First-principles data

r²SCAN+U predicts that MgNiO2 [I41/amd] (temperature: 300) has a four-phonon contribution to the total scattering rate of heat-carrying phonons at 300 K (BTE, r2SCAN+U) of 6.0 %, a phonon mean free path at 50% cumulative lattice thermal conductivity at 300 K (BTE, r2SCAN+U) of 416.3 nm and a Δκ<sub>lat</sub>/κ<sub>lat</sub> on full isotopic enrichment of every element (r2SCAN+U, 300 K) of 2.8 %.
r²SCAN+U predicts that MnSc<sub>2</sub>GeO<sub>6</sub> [#146] (temperature: 300) has a four-phonon contribution to the total scattering rate of heat-carrying phonons at 300 K (BTE, r2SCAN+U) of 4.5 % and a phonon mean free path at 50% cumulative lattice thermal conductivity at 300 K (BTE, r2SCAN+U) of 57.3 nm.
r²SCAN+U predicts that KNiO<sub>2</sub> (potassium nickel oxide) [#12] (temperature: 300) has a four-phonon contribution to the total scattering rate of heat-carrying phonons at 300 K (BTE, r2SCAN+U) of 15.1 % and a phonon mean free path at 50% cumulative lattice thermal conductivity at 300 K (BTE, r2SCAN+U) of 7.1 nm.
r²SCAN+U gives Mg<sub>2</sub>NiO<sub>3</sub> (magnesium nickel oxide) [#164] (temperature: 300) a four-phonon contribution to the total scattering rate of heat-carrying phonons at 300 K (BTE, r2SCAN+U) of 6.1 %, a phonon mean free path at 50% cumulative lattice thermal conductivity at 300 K (BTE, r2SCAN+U) of 38.8 nm and a Δκ<sub>lat</sub>/κ<sub>lat</sub> on full isotopic enrichment of every element (r2SCAN+U, 300 K) of 6.8 %.
r²SCAN+U gives Ni6SiO8 [Fm-3m] (temperature: 300) a four-phonon contribution to the total scattering rate of heat-carrying phonons at 300 K (BTE, r2SCAN+U) of 3.0 % and a phonon mean free path at 50% cumulative lattice thermal conductivity at 300 K (BTE, r2SCAN+U) of 97.6 nm.
r²SCAN+U predicts that CuBeO<sub>2</sub> (copper beryllium oxide) [#131] (temperature: 300, grain: 20) has a four-phonon contribution to the total scattering rate of heat-carrying phonons at 300 K (BTE, r2SCAN+U) of 3.8 % and a phonon mean free path at 50% cumulative lattice thermal conductivity at 300 K (BTE, r2SCAN+U) of 67.1 nm.
r²SCAN+U gives MoO<sub>2</sub>F [#176] (temperature: 300) a four-phonon contribution to the total scattering rate of heat-carrying phonons at 300 K (BTE, r2SCAN+U) of 21.1 % and a phonon mean free path at 50% cumulative lattice thermal conductivity at 300 K (BTE, r2SCAN+U) of 31.8 nm.
r²SCAN+U gives CrGeRuO<sub>6</sub> [#102] (temperature: 300) a four-phonon contribution to the total scattering rate of heat-carrying phonons at 300 K (BTE, r2SCAN+U) of 2.6 %, a phonon mean free path at 50% cumulative lattice thermal conductivity at 300 K (BTE, r2SCAN+U) of 95.2 nm and a Δκ<sub>lat</sub>/κ<sub>lat</sub> on full isotopic enrichment of every element (r2SCAN+U, 300 K) of 3.3 %.
r²SCAN+U gives Mg<sub>4</sub>VO<sub>5</sub> (magnesium vanadium oxide) [#166] (temperature: 300) a four-phonon contribution to the total scattering rate of heat-carrying phonons at 300 K (BTE, r2SCAN+U) of 9.4 %, a phonon mean free path at 50% cumulative lattice thermal conductivity at 300 K (BTE, r2SCAN+U) of 22.9 nm and a Δκ<sub>lat</sub>/κ<sub>lat</sub> on full isotopic enrichment of every element (r2SCAN+U, 300 K) of 9.6 %.
r²SCAN+U predicts that Mg<sub>4</sub>MnO<sub>5</sub> (magnesium manganese oxide) [#87] (temperature: 300) has a four-phonon contribution to the total scattering rate of heat-carrying phonons at 300 K (BTE, r2SCAN+U) of 6.2 % and a phonon mean free path at 50% cumulative lattice thermal conductivity at 300 K (BTE, r2SCAN+U) of 83.8 nm.
r²SCAN+U predicts that murdochite-type PbCu<sub>6</sub>O<sub>8</sub> (temperature: 300, grain: 50) has a four-phonon contribution to the total scattering rate of heat-carrying phonons at 300 K (BTE, r2SCAN+U) of 4.0 %, a phonon mean free path at 50% cumulative lattice thermal conductivity at 300 K (BTE, r2SCAN+U) of 110.3 nm and a proportion of r2SCAN+U κ<sub>lat</sub> remaining with grain-boundary scattering in 50 nm grains at 300 K of 37 %.
r²SCAN+U predicts that KNaNi2O4 [P1] (temperature: 300) has a four-phonon contribution to the total scattering rate of heat-carrying phonons at 300 K (BTE, r2SCAN+U) of 10.0 % and a phonon mean free path at 50% cumulative lattice thermal conductivity at 300 K (BTE, r2SCAN+U) of 5.5 nm.